Calculated properties

Q: What does r²SCAN give for HfN3Sc2(1 1 0) (I4/mmm)?
A: The vacuum work function is 2.02 eV.

Task: estimate the HSE06 result for Mg2In3S6 (P1).
Answer: ΔEf -0.97 eV atom⁻¹

Q: What does r²SCAN give for GeNi3Th4(0 0 1) (Pmm2)?
A: The surface energy γ is 0.95 J m-2.

Task: estimate the r²SCAN+rVV10 result for BiS3Y (Pnma).
Answer: ΔEf -1.44 eV atom⁻¹

Q: What does r²SCAN+U give for LiMg14Ni4O20Tc (P2/m)?
A: The ρ_calc is 4.48 g cm⁻³ and the energy relative to the most stable decomposition products is 30 meV per atom.

Task: estimate the r²SCAN result for Be4O7Zn3 (P21).
Answer: calculated bandgap 3.91 eV

Q: What does r²SCAN give for GeO12Sr4Ti3 (P4/mmm)?
A: The bulk elastic modulus is 190 GPa.

Task: estimate the HSE06 result for MgHg2O2 (R-3m).
Answer: calculated minimum direct band gap 1.59 eV and calculated SOC-corrected band gap 1.07 eV

Task: estimate the r²SCAN+rVV10 result for AlCsN5Si2W (P3m1).
Answer: ΔEf -1.09 eV atom⁻¹

Task: estimate the r²SCAN+rVV10 result for CsBa5Ti17NbSb24 (Fmm2).
Answer: degree of elongation of the equilibrium particle shape 1.08, flatness of the equilibrium crystal shape 3.37, Wulff area fraction of the main facet family 65 %, ⟨γ⟩_Wulff 0.56 J m-2, nanoparticle formation energy (size 5 nm) -0.593 eV atom⁻¹ and sphericity Ψ of the equilibrium particle shape 0.70

Task: estimate the r²SCAN result for B7TlZr4 (P-6m2).
Answer: net magnetization 0.00 Bohr magnetons per atom

Q: What does r²SCAN give for Al4N5Y(11-20) (P63mc)?
A: The ionization energy is 4.18 eV.

Task: estimate the r²SCAN result for interstitial H (H_{i}) in MnP-type PdSi.
Answer: interstitial hydrogen binding energy -1.33 eV, excess volume of the cell with one added H atom over the pristine cell 5.3 Å3 and Δμ_tot of the cell upon incorporation of a single H atom 0.00 Bohr magnetons

Task: estimate the r²SCAN result for C3NTaTi3 (Pm-3m).
Answer: ρ_calc 7.59 g cm⁻³, energy relative to the most stable decomposition products 0 meV per atom, E_coh 7.41 eV atom⁻¹ and DOS at the Fermi level 0.30 per eV per atom

Q: What does HSE06 give for Ba3Cl2In2O5 (I4/mmm)?
A: The calculated minimum direct band gap is 3.85 eV and the calculated SOC-corrected band gap is 2.92 eV.

Q: What does the study of adsorption in HSE06+D4 (starting from r²SCAN+rVV10's structures) give for the (100) surface of CdCoS2 (Pna21) (slab: large)?
A: The H2O adsorption energy (HSE06+D4) is -0.78 eV.

Task: estimate the r²SCAN result for a dilute La solute in LaZr35 (P-6m2).
Answer: solution energy E_sol of the solute 0.78 eV, dopant solution energy at the solubility limit 0.78 eV, dopant relaxation volume 8.9 Å3 and Eb (solute–vacancy) 0.48 eV

Q: What does r²SCAN+rVV10 give for BaLaSbO (P4/nmm)?
A: The ΔEf is -2.30 eV atom⁻¹.

Task: estimate the r²SCAN result for Cu3La2O2 (P-3m1).
Answer: ρ_calc 6.77 g cm⁻³, energy relative to the most stable decomposition products 88 meV per atom, E_coh 5.34 eV atom⁻¹ and DOS at the Fermi level 0.38 per eV per atom

Task: estimate the HSE06 result for Cs2GeTe2S (C2/m).
Answer: calculated minimum direct band gap 2.36 eV and calculated SOC-corrected band gap 2.24 eV

Task: estimate the r²SCAN+rVV10 result for La4Sb3F3 (R-3m).
Answer: net magnetization 0.00 Bohr magnetons per atom

Task: estimate the the study of doping limits (r²SCAN, against HSE06's band edges) result for Al2Ge3Mg3P8 (P-4).
Answer: p-type dopability limit above the valence band edge 1.00 eV, n-type Fermi-level limit below EC 0.76 eV and lesser of the p-type doping limit above EV and the n-type doping limit below EC 0.76 eV

Q: What does r²SCAN+rVV10 give for O5PbSe2 (C2/c)?
A: The net magnetization is 0.00 Bohr magnetons per atom.

Task: estimate the HSE06 result for Li6SbAs (I41/amd).
Answer: volume per atom 15.8 Å³ per atom